Q: What does a collision-limit estimate on PBE0-D3(BJ) with Lindemann falloff give for the gas-phase reaction WOBr3 → WBr3 + O (remark: not checked against measurements)?
A: The log k upper limit (base 10, k in s⁻¹) at 300 °C and 100 Pa N2 is -43.0.

Task: estimate the ωB97M-V//PBE0-D3(BJ) result for the gas-phase reaction TiCl → Ti + Cl (remark: a ground state's spin is unsure).
Answer: bond strength as the dissociation enthalpy at T = 298 K 424.0 kJ/mol, reaction Gibbs energy, ΔrG, at T = 298 K and p = 1 bar 396 kJ/mol, reaction Gibbs energy, ΔrG, at T = 500 K and p = 1 bar 377 kJ/mol and reaction Gibbs energy, ΔrG, at T = 700 K and p = 1 bar 357 kJ/mol